Ce-doped polar orthorhombic ZrO2 (Pca2₁) with Ce on 12.5% of cation sites, (111) film, in-plane biaxial strain 0%, a single quasi-random Zr28Ce4O64 configuration by HSE06 on r2SCAN+rVV10 geometries (remark: not checked against measurements) => calculated band gap (counting any defect levels) 3.86 eV
a-TiO2 with a surface OH coverage of 4.1 per nm², reaction OH* + BuSH → SBu* + H2O (BuSH = butanethiol), in-plane cell area 1.46 nm² by HSE06-D3(BJ)//r2SCAN+rVV10 (remark: not checked against measurements; one patch of a glass that a learned potential made) => reaction energy (from the separated reactants to the adsorbed products) -0.89 eV, reaction energy (from the separated reactants to the separated products) -0.21 eV, desorption energy of the gaseous product 0.68 eV
gaseous TaI3, name: tantalum triiodide by ωB97M-V//ωB97X-D3(BJ) (remark: a ground state's spin is unsure) => ground-state spin multiplicity 3
hydrogen-terminated silicon (111) with one Si-H bond per top-layer atom, etch step (*Si)SiI3 + HCl(g) → *SiH + SiI3Cl(g) (HCl breaking the last Si-Si back bond), A_cell = 1.15 nm² by r2SCAN+rVV10 => change in the cell's outward dipole (at the transition state, from the surface before the step) -0.14 e Å, Hirshfeld charge of the reacting Cl atom (at the transition state) -0.16 e, Hirshfeld charge of the reacting H atom (at the transition state) -0.02 e, change in the cell's outward dipole (after the step, with any gaseous product gone, from the surface before the step) 0.14 e Å